[r2SCAN meta-GGA] low quartz (silicon(IV) oxide): net spin moment = 0.00 Bohr magnetons per atom
[r2SCAN meta-GGA] LiCuIn2Se4 (I-4): net spin moment = 0.00 Bohr magnetons per atom